Calculated properties

compound, theory, remark, log10 k_des(200 °C) in s⁻¹, log10 k_des(300 °C) in s⁻¹, log10 k_des(400 °C) in s⁻¹
AlHF2 on the Al-terminated (10-11) surface of Ni2Al3, detailed balance with unit sticking on rev-vdW-DF2, this method missed its lab check on binding energies, -6.9, -2.7, 0.2
Al(C2H5)2Cp adsorbed on Al-terminated D023-ZrAl3(110), detailed balance with unit sticking on optB88-vdW//rev-vdW-DF2, "the same calculation in rev-vdW-DF2 missed its lab check on binding energies; some starts fell apart, so it may be short-lived", 4.4, 6.9, 8.6
RuF3 on Al/Ru-terminated RuAl(110), detailed balance with unit sticking on optB88-vdW//rev-vdW-DF2, the same calculation in rev-vdW-DF2 missed its lab check on binding energies, -37.2, -27.4, -20.5
CH3OH adsorbed on Al/Cu-terminated η2-CuAl(001) (axes b < c < a), detailed balance with unit sticking on RPBE//rev-vdW-DF2, the same calculation in rev-vdW-DF2 missed its lab check on binding energies, 12.0, 12.6, 13.1
Al(CH3)ClI adsorbed on θ-CuAl2(101) (Al/Cu-terminated), detailed balance with unit sticking on optB88-vdW//rev-vdW-DF2, the same calculation in rev-vdW-DF2 missed its lab check on binding energies, 1.1, 3.8, 5.8
RhCp(CO)2 adsorbed on Rh(100), detailed balance with unit sticking on r2SCAN+rVV10//rev-vdW-DF2, "the same calculation in rev-vdW-DF2 missed its lab check on binding energies; an adsorbate's ring lies on the surface, and has nearly left its metal", -32.2, -23.3, -17.1